At the GAM level, the (110) surface of BaYIn2 in P4/mmm (11.0 Å film) shows an average DOS within approximately ±0.2 eV of the Fermi level of 0.746 states/eV per atom.

At the HSE06 level, a (110) slab of tetragonal Mg₃SnZn₂ in No. 123 (film 7.0 angstroms in thickness) shows an average DOS within approximately ±0.2 eV of the Fermi level of 0.318 states/eV per atom.

According to AM05, the (010) surface of Au3InSbBi in P21/m (8.2 Å film) has an average DOS within approximately ±0.2 eV of the Fermi level of 0.335 states/eV per atom.

At the PBEsol level, a (001) slab of orthorhombic Ge₃Pd₂ in No. 62 (film 12.6 angstroms in thickness) shows an average DOS within approximately ±0.2 eV of the Fermi level of 0.338 states/eV per atom.

At the HSE06 level, a (100) slab of tetragonal BaGeIrSn in No. 129 (film 8.4 angstroms in thickness) (remark: doubtful) shows an average DOS within approximately ±0.2 eV of the Fermi level of 0.329 states/eV per atom.

At the PBEsol level, a (100) slab of monoclinic Ca₂Ga₃Ni₂ in No. 12 (film 4.5 angstroms in thickness) shows an average DOS within approximately ±0.2 eV of the Fermi level of 0.696 states/eV per atom.

According to r2SCAN, a (110) film of Fe2CuAl3 (about 8 Å thick, with Mn for the outermost Cu) has an average DOS within approximately ±0.2 eV of the Fermi level of 0.458 states/eV per atom, a spin polarisation in the vicinity of the Fermi level of -32.33 % and a largest single-site spin moment (m_max) of 3.677 Bohr magnetons.

At the r2SCAN level, a (100) slab of tetragonal Au₂BaMgZn in No. 119 (film 6.5 angstroms in thickness) shows an average DOS within approximately ±0.2 eV of the Fermi level of 0.404 states/eV per atom.